Q: What does r2SCAN meta-GGA give for an O atom (neighbours Zn at 1.89 Å (which has 3 O), Zn at 1.95 Å (4 O), Zn at 1.98 Å (4 O), Zn at 2.03 Å (4 O); 3.03 Å from the defect) at an O vacancy with one H 2.6 Å away (charge +1; as H on metal; the missing O was bonded to 1 In and 3 Zn; the metals nearest to the vacant site are Zn at 2.4 Å, Zn at 2.6 Å, Zn at 2.7 Å, In at 2.9 Å and Zn at 3.1 Å) in amorphous InZnO_x (In/Zn = 1/5) (remark: not checked against measurements; a learned potential made the glass; includes a lasting rearrangement of the glass; without the cell's charged background, about 0.2 eV higher per unit of positive charge; with the core hole its sign may differ)?
A: The O 1s binding energy shift without final-state effects, relative to the O average in the defect-free film is 0.45 eV and the defect-induced initial-state shift in the O 1s binding energy of the same atom is 0.64 eV.

Q: What does r2SCAN meta-GGA give for the Mg_Cu-V_O complex in cubic Cu2O (copper oxide) (#224) (charge state -1)?
A: The Bader partial charge q on one copper atom lying 3.6 Å from the defect center is 0.25 e, the Bader partial charge q on one oxygen atom lying 3.9 Å from the defect center is -1.10 e and the Bader partial charge q on one copper atom lying 5.1 Å from the defect center is 0.20 e.

Q: What does LAK with a full core hole on r²SCAN geometries give for an O atom (neighbours Ga at 1.82 Å (which has 4 O), Ga at 1.86 Å (5 O), Ga at 2.10 Å (5 O); 2.21 Å from the defect) at an O vacancy (charge +2; the missing O was bonded to 3 Ga; nearest metals Ga at 2.0 Å, Ga at 2.0 Å, Ga at 2.3 Å, Ga at 2.8 Å and Ga at 3.0 Å) in amorphous InGaO_x (In/Ga = 1/5) (remark: such values missed their lab check; a learned potential made the glass)?
A: The O K-edge XAS onset shift vs. the same atom in the defect-free structure is -0.95 eV and the centre-of-gravity shift of the O K-edge absorption spectrum with respect to the same atom in the defect-free cell is -0.60 eV.

Task: estimate the optB88-vdW//rev-vdW-DF2 result for the reaction H2O* + F* → HF* + OH* on Mo(321) precovered with 10.8 F per nm² (cell cross-section 1.11 nm^2) (remark: not checked against measurements).
Answer: surface reaction energy ΔE, each adsorbate in its own cell -0.07 eV